MnCr3Ta2 [R-3m]
functional: MACE-MPA-0 (machine-learned potential)
lowest optical phonon at the zone centre (negative if imaginary): 129.6 cm⁻¹

PdZr8 [I4/mmm], in the Ta8Pd lattice
functional: PET-MAD-S 1.6 (machine-learned potential)
lowest optical phonon at the zone centre (negative if imaginary): 44.76 cm⁻¹

NbW3MoC5 [P3m1]
functional: PBEsol
lowest optical phonon at the zone centre (negative if imaginary): 96.62 cm⁻¹
resistivity from phonons at 300 K (in the basal plane): 16.93 μΩ cm
resistivity from phonons at 300 K (along c): 49.09 μΩ cm
electron-phonon coupling constant λ: 0.258
electrons' mean free path at 300 K: 9.909 nm

SrCa3S4 [P4/mmm], +0.75% uniaxial strain along [110]
functional: r2SCAN
lowest optical phonon at the zone centre (negative if imaginary): 75.22 cm⁻¹
mean electronic relative permittivity: 4.493
long-wavelength refractive index (mean over directions): 2.120

AuInS2 [P-4m2]
functional: PBEsol
lowest optical phonon at the zone centre (negative if imaginary): -32.09 cm⁻¹

Bi4Sn2CdBe [I-4]
functional: r2SCAN
lowest optical phonon at the zone centre (negative if imaginary): 31.06 cm⁻¹

Nb4V2CN [P-3m1]
functional: MACE-MPA-0 (machine-learned potential)
lowest optical phonon at the zone centre (negative if imaginary): -64.75 cm⁻¹

hexagonal tungsten carbide [P-6m2], uniaxially strained by +2.4% along [0001], zero transverse strain
functional: HSE06
lowest optical phonon at the zone centre (negative if imaginary): 526.7 cm⁻¹

L12 Ni3Pt [Pm-3m], biaxially strained by +2% in the (110) plane, cell otherwise fixed
functional: MEAM (force field)
lowest optical phonon at the zone centre (negative if imaginary): 148.0 cm⁻¹

TiBi2ZnO6 [R3]
functional: SevenNet-0 (machine-learned potential)
lowest optical phonon at the zone centre (negative if imaginary): 80.40 cm⁻¹

MoTi2C2Si [P3m1]
functional: PBEsol
lowest optical phonon at the zone centre (negative if imaginary): 82.64 cm⁻¹

V2WRu [Fm-3m], at 3 GPa
functional: LDA
lowest optical phonon at the zone centre (negative if imaginary): 210.4 cm⁻¹